Calculations on H interstitial in amorphous In-Ta-O (In:Ta = 5:1) with HSE06 (relaxed in HSE06) (remark: a learned potential made the glass; not checked against measurements; in r2SCAN it would probably ionise first at most sites) yield a standard deviation among sites of the lowest barrier to a single H jump between cations, q = -1 of 0.28 eV.
Calculations on interstitial F in amorphous In-Ga-Zn oxide (In:Ga:Zn = 1:1:2) with hybrid DFT (HSE06) (remark: a learned potential made the glass; not checked against measurements; a lower hop is often missed; one hop doesn't show how mobile it is) yield a spread (standard deviation) across sites of the lowest one-hop diffusion barrier of F, charge -1 of 0.34 eV.
Calculations on interstitial O in a-InGaZnO4 cooled at a rate of 270 K ps⁻¹ with DFT (r2SCAN) (remark: a learned potential made the glass; not checked against measurements; it may sooner change its charge at some sites; a lower hop is often missed) yield a standard deviation over sites of the lowest single-hop barrier (charge -2, the spare oxide ion moves on) of 0.30 eV.
With HSE06 (relaxed in HSE06), we obtain for the Cl dopant at the O site of amorphous In-Ga-O with cation ratio In:Ga = 3:1 (remark: a learned potential made the glass; not checked against measurements; a lower hop is often missed; one hop doesn't show how mobile it is) a spread (standard deviation) across sites of the lowest one-hop diffusion barrier of Cl, charge +1 of 0.49 eV.
With DFT (r2SCAN), we obtain for oxygen vacancy in amorphous indium–titanium oxide (In:Ti atomic ratio 5:1) (remark: a learned potential made the glass; not checked against measurements) a standard deviation over sites of the lowest single-hop vacancy migration barrier, charge +2 of 0.32 eV.